Simulation summary

With LAK on r²SCAN+rVV10 geometries, we obtain for 2H-phase MoS2 (P63/mmc) with 4.17% Ti-for-Mo substitution (dopant concentration 7.7×10²⁰ cm⁻³) (bulk layered compound, periodic impurities in the neutral charge state, lattice vectors from r2SCAN+rVV10 before doping, SOC off) (remark: not checked against measurements; its carriers just fill a band of the ordered array, and might be free in a random alloy) an Ec(K) − E_CBM in the undoped host of 0.039 eV and a doped-minus-undoped energy of the conduction valley at K relative to the conduction band edge of 0.010 eV. Calculations on 2H-phase MoTe2 (P63/mmc) with 4.17% Tc-for-Mo substitution (dopant concentration 5.4×10²⁰ cm⁻³) (bulk van der Waals crystal, ordered neutral dopants, lattice fixed at undoped-host r2SCAN+rVV10 values, mm2 (C2v) site, without spin-orbit coupling) with r²SCAN on r²SCAN+rVV10 geometries (remark: not checked against measurements; another form is close in energy, and other methods may prefer it) yield an Ec(K) − E_CBM in the undoped host of 0.139 eV, a doped-minus-undoped energy of the conduction valley at K relative to the conduction band edge of -0.019 eV, an Ev − Ev,K (undoped host) of 0.071 eV and a doping-induced change in the K valence valley depth beneath the valence band top of -0.008 eV. With TASK on r²SCAN+rVV10 geometries, we obtain for 2H-MoTe2 (P63/mmc) doped on the Te site to O/(O + Te) = 6.25% (1.6×10²¹ cm⁻³) (bulk layered compound, periodic impurities in the neutral charge state, lattice vectors from r2SCAN+rVV10 before doping, SOC off) (remark: not checked against measurements) an Ec(K) − E_CBM in the undoped host of 0.027 eV, a doped-minus-undoped energy of the conduction valley at K relative to the conduction band edge of -0.245 eV, an Ev − Ev,K (undoped host) of 0.040 eV and a doping-induced change in the K valence valley depth beneath the valence band top of 0.343 eV.